## SrCu3Ag2 (space group #44)
DFT-PBEsol results
density of states within about 0.4 eV of the Fermi level: 0.412 states/eV per atom
highest zone-centre vibration of the computed cell: 246.5 cm⁻¹
energy of mixing from SrAg5 and SrCu5 in the F-43m structure: 61.07 meV/atom